Computed values

With PET-MAD-S 1.6 (machine-learned potential), we obtain for epsilon-SnCu3 (space group Pmmn, No. 59) an enthalpy of formation of 0.03 eV atom⁻¹. Experimentally, it has a formation enthalpy of -32.8 kJ/mol (orthorhombic Cu3Ti type). With DFT (r2SCAN), we obtain for ordered Mg0.3Cd0.5Zn0.2S0.6Se0.4 (space group P1, No. 1) an enthalpy of formation of -1.03 eV atom⁻¹. Calculations on AlIn2BP4 (space group Cm, No. 8) with PET-OMat-S (machine-learned potential) yield an enthalpy of formation of -0.13 eV atom⁻¹. Calculations on a 2D slab of ordered InSe0.5S0.5 (space group P-3m1, No. 164) (1L) with PBEsol+D3 (remark: doubtful: it includes the strain energy of another functional's geometry) yield an enthalpy of formation of -0.50 eV atom⁻¹. Calculations on Na3PSe4 (space group P-421c) with revTPSS (remark: doubtful: it includes the strain energy of another functional's geometry) yield an enthalpy of formation of -0.81 eV atom⁻¹. With PBEsol+D3(BJ), we obtain for a 2D slab of BiSbSeTe2 (space group R3m, No. 160) (1L) (remark: doubtful: it includes the strain energy of another functional's geometry) an enthalpy of formation of -0.08 eV atom⁻¹. Calculations on m-hafnium oxide with MACE-MPA-0 (machine-learned potential) yield an enthalpy of formation of -3.73 eV atom⁻¹. Experimentally, HfO2 (P21/c) has a formation enthalpy of -1140 kJ/mol, or -3.93 eV/atom (monoclinic, 298 K). With DFT (r2SCAN), we obtain for a 2D slab of beta-lead(II) oxide (space group Pbcm, No. 57) (1L) (remark: doubtful: it includes the strain energy of another functional's geometry) an enthalpy of formation of -1.30 eV atom⁻¹. Calculations on La2BiGaBr3 (space group P4/mmm) with DFT (r2SCAN) yield an enthalpy of formation of -1.21 eV atom⁻¹. Calculations on SiGe2N4 (space group Imma, No. 74) with PBE+D3(BJ) (remark: doubtful: it includes the strain energy of another functional's geometry) yield an enthalpy of formation of -0.52 eV atom⁻¹. With PET-OMAD-S+D3(BJ) (machine-learned potential), we obtain for ordered MoSSe0.75Te0.25 (space group Pm, No. 6) an enthalpy of formation of -0.83 eV atom⁻¹. With SevenNet-0 (machine-learned potential), we obtain for Hf2TiSi3C6 (space group P31m) an enthalpy of formation of -0.25 eV atom⁻¹. With DFT (r2SCAN), we obtain for ordered W0.5Mo0.5O3 (space group P4cc, No. 103) (remark: doubtful: it includes the strain energy of another functional's geometry) an enthalpy of formation of -2.18 eV atom⁻¹. Calculations on Cd2LiAg3 (space group P-3m1, No. 164) with PET-OMat-S (machine-learned potential) yield an enthalpy of formation of -0.15 eV atom⁻¹. With DFT (r2SCAN), we obtain for ordered Ge0.25Sn0.75O2 (space group P2/m, No. 10) an enthalpy of formation of -1.82 eV atom⁻¹. Calculations on ordered Ta0.5Nb0.5N (space group Imm2, No. 44) with optB88-vdW (remark: doubtful: it includes the strain energy of another functional's geometry) yield an enthalpy of formation of -1.27 eV atom⁻¹. Calculations on a sheet of ScSbSe2Te (space group R3m) (1 layer) with SCAN (remark: doubtful: it includes the strain energy of another functional's geometry) yield an enthalpy of formation of -0.96 eV atom⁻¹. With SevenNet-l3i5 (machine-learned potential), we obtain for TiV3Mn4B4 (space group Amm2) an enthalpy of formation of -0.53 eV atom⁻¹. Calculations on yttrium monochloride (space group R-3m, No. 166) with DFT (LDA) yield an enthalpy of formation of -1.67 eV atom⁻¹. Calculations on BiSbTe3 (space group C2/m, No. 12) with r2SCAN+D3(BJ) yield an enthalpy of formation of -0.20 eV atom⁻¹. With rev-vdW-DF2, we obtain for ordered W0.5Mo0.5Te2 (space group Pmn21, No. 31) an enthalpy of formation of -0.16 eV atom⁻¹. With WC, we obtain for NiCr2Te4 (space group C2/m) (remark: doubtful: it includes the strain energy of another functional's geometry) an enthalpy of formation of -0.11 eV atom⁻¹. With PET-MAD-S 1.6 (machine-learned potential), we obtain for Al3NbTi2 (space group P-3m1, No. 164) an enthalpy of formation of -0.34 eV atom⁻¹. With DFT (LDA), we obtain for ordered Mg0.75Cd0.125Zn0.125O (space group P2/m, No. 10) an enthalpy of formation of -2.45 eV atom⁻¹. With SevenNet-l3i5 (machine-learned potential), we obtain for a sheet of NbWS4 (space group Pm) (1 layer) (remark: doubtful: it includes the strain energy of another functional's geometry) an enthalpy of formation of -0.92 eV atom⁻¹. Calculations on NiPdGe2 (space group Pmn21, No. 31) with DFT (PBE) yield an enthalpy of formation of -0.34 eV atom⁻¹. With DFT (PBEsol), we obtain for C40 vanadium disilicide an enthalpy of formation of -0.58 eV atom⁻¹. In experiments on it, the formation enthalpy is -125.52 kJ/mol (298 K). Calculations on ordered InGa0.5Al0.5O3 (space group Cm, No. 8) with DFT (LDA) (remark: doubtful: it includes the strain energy of another functional's geometry) yield an enthalpy of formation of -2.24 eV atom⁻¹. With r2SCAN+rVV10, we obtain for tetragonal barium peroxide an enthalpy of formation of -2.15 eV atom⁻¹. When it is measured, the formation enthalpy is -629.7 kJ/mol, or -2.175 eV/atom (298 K). Calculations on ordered Sn0.5Ge0.5Bi2Se4 (space group Cm, No. 8) with MACE-MPA-0+D3(BJ) (machine-learned potential) yield an enthalpy of formation of -0.41 eV atom⁻¹. With optB88-vdW, we obtain for a 2D slab of W3S4Se2 (space group Cm, No. 8) (1L) an enthalpy of formation of -0.81 eV atom⁻¹. With SevenNet-0 (machine-learned potential), we obtain for ordered Sn0.25Ge0.75O2 (space group C2/m, No. 12) an enthalpy of formation of -1.64 eV atom⁻¹.